DFT-r2SCAN predicts that Os migration by the interstitial mechanism in TaSi2 (P6222) has a Bader charge of Os (at the transition state) of -1.93 e, a magnetic moment of Os (at the transition state) of 0 μB, a relaxation volume (at the transition state) of 21.6 Å³, a shortest Os-Si distance (at the transition state) of 2.21 Å and a shortest Os-Ta distance (at the transition state) of 2.51 Å.

PBEsol with a finer k-mesh on r²SCAN+rVV10 geometries gives a shorted capacitor of polar (Pca21) Hf0.5Zr0.5O2 (001) between Ti-ended TiN(111) electrodes (8 cation planes thick, ordered alloy, rock-salt TiN strained to fit the film, single domain, polarization counted from cubic fluorite, with Ge in place of all the outermost cations at its top interface, at the top electrode) (remark: the same calculation in r2SCAN+rVV10 missed its lab check; an interface reacted; includes any change in the interface's bonding) a change in the electron barrier on polarization switching (pointing away from the electrode minus toward it) of 0.57 eV.

r²SCAN ΔSCF on r²SCAN+rVV10 geometries predicts that a C atom (bonded to 3 H and O) of intact adsorbed MeOH on bare (11̄02) surface of α-Al₂O₃ (coverage = 0.82/nm2) has a core-level C 1s binding energy (from the vacuum level of the adsorbate-free surface, calibrated to one measured line) of 292.08 eV.

r²SCAN on HSE06 geometries gives N on O's site next to N on O's site in alpha-quartz GeO2 (P3121) (charge -1, spin 1/2, about C1 symmetry, nucleus: N with 2 Ge at 1.75 Å, part of the defect, 2.83 Å from the atom with the most spin) (remark: this charge is never the stable one) a quadrupole coupling eQVzz/h of ¹⁴N of -3.67 MHz and a net spin on the atom (in its Voronoi cell) of 0.117 electrons.

HSE06-D3(BJ)//r²SCAN+rVV10 gives the etch step (*Si)SiI3 + HI(g) → *SiH + SiI4(g) (HI breaking the last Si-Si back bond; once the site has reacted with 2 HI) on H/Si(111) at a coverage of one H on every top-layer Si atom (cell area 1.15 nm²) (remark: not checked against measurements; may include the relief of strain in an etched pit; other bonds change too; the product probably lies well above its usual form) a reaction energy (from the separated reactants to the separated products) of -0.09 eV.

DFT-r2SCAN predicts that an O atom (bonded to 1 In and 3 Zn; 2.99 Å from the defect) at interstitial H (charge -1; as H on metal; nearest metals Zn at 1.7 Å, In at 2.0 Å, Zn at 2.7 Å, In at 2.8 Å and Zn at 2.9 Å) in amorphous oxide of In and Zn in the atomic ratio 1:2 (remark: such values missed their lab check; a learned potential made the glass; usually not the lowest form at this charge; includes a lasting rearrangement of the glass) has a quadrupole coupling C_Q of ¹⁷O of -2.45 MHz and a field-gradient asymmetry η of 0.79.

HSE06 on r²SCAN geometries gives a Ga atom (bonded to 4 O; 3.47 Å from the defect) at interstitial H (charge +1; as a hydroxyl; nearest metals Ga at 2.4 Å, Zn at 2.6 Å, In at 3.0 Å, Ga at 3.1 Å and Zn at 3.3 Å) in amorphous oxide with a metal composition of In:Ga:Zn = 1:3:2 (remark: such values missed their lab check; a learned potential made the glass; the sign means little, as η is near 1) a quadrupole coupling C_Q of ⁷¹Ga of 12.9 MHz.

DFT-HSE06 predicts that an O vacancy with 2 N in place of 2 O beside it near the interface of amorphous HfO₂ on amorphous InGaZn₄O₇ (d_int = 0.2 Å (in a-HfO₂, from interface #1)) (remark: one site in one model; involves a charge at which two N have bonded as N2 or its anion; the defect moves or rebonds away from this site; its depth differs with its charge) has a net spin moment (charge state +6) of 0.00 μB.

DFT-r2SCAN predicts that an O atom (bonded to 1 In and 2 Ga at 1.82 to 2.20 Å) in amorphous In-Ga-Zn oxide (In:Ga:Zn = 1:2:1) (defect-free, quenched sample 6) (remark: such values missed their lab check; a learned potential made the glass) has a quadrupole coupling C_Q of ¹⁷O of 4.08 MHz and a field-gradient asymmetry η of 0.60.

DFT-r2SCAN gives one nitrogen atom introduced into the amorphous TiN structure (energetically preferred site at half saturation, equilibrated with an ideal N₂ gas reservoir, averaged over cells) (remark: not checked against measurements; a most stable site has a host atom moved to another place, and a lower one may have been missed; a learned potential made the glass) a log10 of the gas pressure in bar (25 °C) of -71.9, a log10 of the gas pressure in bar (100 °C) of -55.6 and a log10 of the gas pressure in bar (400 °C) of -26.9.

LC-ωPBE-D3(BJ)/SMD//B3LYP-D4 gives aqueous-phase Zr–O bond scission by HF + H₃O⁺ in the ZrO₂ model cluster ZrF₃-OZr(OH)₃ (route starting with metal binding of the new group, in 1 M pre-associated etchant with 3 extra explicit solvent waters) (remark: this method missed its lab check; includes the metal's uptake of water; the metal may hold too few waters; forms with a further bridge, which can be much lower, were left out) a Gibbs energy of the first transition state relative to the separated reactants (Zr-F forms and H transfer, 25 °C) of -103.3 kJ/mol, a Gibbs energy of the intermediate relative to the separated reactants (with the bond whole and a new group other than water on the metal, 25 °C) of -169.9 kJ/mol and a Gibbs energy of the second transition state relative to the separated reactants (Zr-O breaks, 25 °C) of -126.6 kJ/mol.

HSE06 on r²SCAN geometries gives an O atom (bonded to 4 In; to 3 In without the defect; 3.57 Å from the defect) at interstitial H (charge -1; as a hydroxyl; nearest metals Ga at 2.3 Å, In at 2.5 Å, In at 2.5 Å, In at 2.8 Å and Ga at 3.1 Å) in amorphous oxide of In and Ga in the atomic ratio 1:2 (remark: such values missed their lab check; a learned potential made the glass; metals trap two of the electrons, and in HSE06 such forms are almost never as stable as charge +1; includes a lasting rearrangement of the glass) a quadrupole coupling C_Q of ¹⁷O of 2.16 MHz.

BEEF-vdW on rescaled rev-vdW-DF2 geometries gives the atomic S adsorbate on the Pd(111) slab (sulfur coverage of 1.7 nm⁻², most stable position) (remark: the same calculation in rev-vdW-DF2 missed its lab check on pure metals) an adsorption energy (S taken from gaseous H2S minus H2, negative if exothermic) of -1.58 eV.

optB88-vdW on rev-vdW-DF2 geometries gives an ordered monolayer of the sulfonic acid C8H18O3S (R-SO3H → RSO3* + H*, R = octyl, H* on a surface anion) on bare wurtzite ZnO(10-10) (remark: this kind of calculation missed its lab check) a packing density with the lowest energy per molecule (out of 2.39, 2.98 and 3.98) of 2.98 molecules/nm².

r²SCAN on HSE06 geometries gives a pair made of a C dopant on an O site and a Ti dopant on a Hf site in ordered Hf₀.₅Zr₀.₅O₂ (Pc) (polar orthorhombic phase, Hf and Zr in alternate (001) planes, charge -1, spin 1/2, on the O site with 2 Hf and 1 Zr at a mean 2.11 Å, about C1 symmetry, nucleus: Hf with 6 O at 2.04 to 2.27 Å and 1 C at 2.25 Å, 2.25 Å from the atom with the most spin) (remark: this charge is never the stable one) a net spin on the atom (in its Voronoi cell) of 0.004 electrons.

r²SCAN+rVV10 predicts that polar orthorhombic (Pca21) Hf0.5Zr0.5O2 with Gd on 12.5% of the cation sites, Si on 6.25% of the cation sites and compensating vacancies on 3.12% of the O sites (stress-free, one quasi-random Hf13Zr13Gd4Si2O62 cell) (remark: not checked against measurements; a more distorted form of the stress-free polar phase is lower) has a Hill bulk modulus of 190 GPa and a Hill shear modulus of 86 GPa.

LAK on r²SCAN geometries predicts that AlSb (F-43m) with Be on 6.25% of the Al sites (1.1×10²¹ cm⁻³) (periodic array of neutral dopants, at the undoped r2SCAN+rVV10 lattice, no spin-orbit coupling) (remark: the same calculation in HSE06 missed its lab check) has a calculated change in the band gap on doping (between the host-like band edges) of -0.034 eV.

rev-vdW-DF2 gives the reaction Si3H8* → SiH3SiHSiH3* + H* on Co/Si-terminated CoSi(100) precovered with 4.3 PF3 per nm² (1.17 nm² cell) (remark: not checked against measurements; an adsorbate has partly split) a reaction energy (each species adsorbed separately) of 0.13 eV.

DD-PBE0 on r²SCAN geometries predicts that interstitially incorporated Co in amorphous La₂O₃ (total cell charge 0, mean over cells of the lowest-energy site) (remark: not checked against measurements; a learned potential made the glass; charge or spin leaves the guest in some cells; the glass settled further in some cells; this method may prefer other sites) has a solution energy (against a free Co atom) of -2.42 eV.

HSE06 on r²SCAN geometries predicts that an O atom (bonded to 4 In; 3.96 Å from the defect) at interstitial H (charge -1; as H on metal; nearest metals Zn at 1.7 Å, In at 2.1 Å, In at 3.0 Å, Zn at 3.3 Å and In at 3.9 Å) in amorphous oxide of In and Zn in the atomic ratio 2:1 (remark: such values missed their lab check; a learned potential made the glass; usually not the lowest form at this charge) has a quadrupole coupling C_Q of ¹⁷O of 2.34 MHz.

r²SCAN+rVV10 predicts that the etch step (*Ge)2(*GeI)GeI + I2(g) → (*Ge)(*GeI)GeI2 + *GeI (I2 breaking the Ge-Ge back bond) on dimerized Ge(100)-(2×1) with one terminal Ge-I bond per dimer atom (cell area 1.28 nm²) (remark: this method missed its lab check on barriers; a barrierless path may exist; a higher saddle may lie on the way; a lower path may exist; the saddle may be that of another motion) has an activation barrier (from the adsorbed state) of 2.11 eV, a transition-state energy (relative to the separated reactants) of 1.77 eV, a reverse barrier of 0.30 eV and an overall barrier (largest rise from any state to a later one) of 2.11 eV.

r²SCAN with half a core hole predicts that an O atom (neighbours Ga at 1.89 Å (which has 5 O), In at 2.11 Å (5 O), In at 2.27 Å (6 O), In at 2.40 Å (6 O)) in amorphous In-Ga oxide (In:Ga = 2:1) (defect-free, quenched sample 8, 1 eV broadening, energy scale calibrated to ZnO's measured peak) (remark: such values missed their lab check; a learned potential made the glass) has an onset of the O K-edge absorption (where the cross-section reaches 0.25 Mb) of 531.76 eV, a centroid of the O K-edge absorption (over 528 to 548 eV) of 538.70 eV, a peak energy of the O K-edge absorption (1st of 2 peaks) of 534.9 eV and a peak energy of the O K-edge absorption (2nd of 2 peaks) of 536.7 eV.

r²SCAN with half a core hole predicts that an O atom (neighbours Zn at 2.02 Å (which has 3 O), Zn at 2.05 Å (4 O), Zn at 2.08 Å (4 O), Zn at 2.11 Å (4 O), Zn at 2.17 Å (4 O); 2.75 Å from the defect) at an O vacancy (charge 0; the missing O was bonded to 4 Zn; nearest metals Zn at 1.7 Å, Zn at 1.8 Å, Zn at 1.9 Å, Zn at 2.1 Å and Zn at 3.2 Å) in amorphous oxide of In and Zn in the atomic ratio 1:5 (remark: such values missed their lab check; a learned potential made the glass; it may ionize in a larger cell) has a shift of the onset of the O K-edge absorption (relative to the same atom without the defect) of -0.58 eV and a shift of the centroid of the O K-edge absorption (relative to the same atom without the defect) of -0.19 eV.

r²SCAN+rVV10 gives acetylacetone (enol) adsorbed on InP(100)-(2×2), ending in P dimers with one H each (molecular adsorption, coverage 0.72 nm⁻²) a net Bader charge on the adsorbate of -0.05 e and a vacuum level shift on adsorption of -0.81 eV.

DFT-PBEsol predicts that Ta migration by the interstitial mechanism in monoclinic ZrO2 (P21/c) (path: the lowest for long-range travel along one line, charge +2) (remark: a rival form or path lies close; the supercell may bias an open shell's anisotropy; not checked against measurements) has a slope of the migration barrier with tensile biaxial strain in the (001) plane of -124 meV/% and a slope of the migration barrier with tensile strain under uniaxial stress along [100] of 28 meV/%.

rev-vdW-DF2 on r²SCAN+rVV10 geometries gives one He atom in non-crystalline La₂Si₂O₇ (at one cell's bottleneck, in a ring of 2 La, 2 Si and 4 O atoms, centred 1.91 Å from the nearest atom of the undisturbed glass, closest contact He to O 2.24 Å) (remark: not checked against measurements; a learned potential made the glass) a barrier to permeation (highest point of the easiest path through the glass, relative to the free gas) of 1.01 eV and a barrier to diffusion (highest point of the easiest path through the glass, relative to the lowest site) of 0.92 eV.

HISS gives La on Si's site near the interface of amorphous La2O3 on amorphous SiO2 (0.6 Å into the amorphous SiO2 from interface 1, at a site bonded to 4 O, Fermi level at the VBM of amorphous La2O3, against double hcp La and Si) (remark: one site in one model; a hybrid's energy for a metal is a doubtful reference; not checked against measurements) a formation energy (charge -1) of 3.05 eV.

dielectric-dependent range-separated hybrid r²SCAN predicts that an adatom of Al on free-standing monolayer GeS (puckered) has a most stable charge with Fermi level in mid gap of 1 e, a highest stable charge of 1 e and a lowest stable charge of -1 e.

LAK ΔSCF on r²SCAN geometries gives a Si atom (bonded to 3 O at 1.63 to 1.68 Å and 1 N at 1.65 Å; bonded to the added N; 4.6 Å into the amorphous SiO2 from the electrode's outer plane) at N on O's site (4.4 Å into the amorphous SiO2 from the electrode's outer plane) in a stack of amorphous SiO₂ sandwiched between Ru(0001) electrodes with 1.1 additional O atoms/nm² (remark: atoms' shifts narrowly missed their lab check; one small model of the interface; the frozen core made Si's shifts 12% too large in test molecules) a core-level Si 2p binding-energy shift (relative to the same atom without the defect) of -2.65 eV.

HSE06 on r²SCAN geometries predicts that a Ga atom (bonded to 4 O; 3.11 Å from the defect) at an O vacancy (charge +2; the missing O was bonded to 2 Ga and 1 Zn; nearest metals Zn at 2.5 Å, Ga at 2.9 Å, Ga at 2.9 Å, Zn at 2.9 Å and Ga at 3.1 Å) in amorphous oxide of Ga and Zn in the atomic ratio 1:1 (remark: such values missed their lab check; a learned potential made the glass; includes a lasting rearrangement of the glass) has a quadrupole coupling C_Q of ⁷¹Ga of 15.7 MHz.

LDA on rescaled PBEsol geometries predicts that a kink in the A-type step on the (111) surface of Co (cobalt metal) (Fm3̄m) (non-reconstructed (9 7 13) vicinal model, 6.1 Å between kinks, 8.2 Å terraces) (remark: the same calculation in r2SCAN+rVV10 missed its lab check) has a kink formation energy of 184 meV, a mean distance between thermal kinks (estimated at 25 °C for independent kinks) of 160 nm, a mean distance between thermal kinks (estimated at 200 °C for independent kinks) of 11 nm and a mean distance between thermal kinks (estimated at 400 °C for independent kinks) of 3.2 nm.

LAK on r²SCAN geometries gives an O atom (bonded to 1 In and 2 Ga; 2.75 Å from the defect) at interstitial H (charge -1; as H on metal; nearest metals In at 1.8 Å, Ga at 2.0 Å, Zn at 2.0 Å, Ga at 2.8 Å and Ga at 3.1 Å) in amorphous oxide with a metal composition of In:Ga:Zn = 3:2:1 (remark: such values missed their lab check; a learned potential made the glass; usually not the lowest form at this charge) a quadrupole coupling C_Q of ¹⁷O of 5.93 MHz.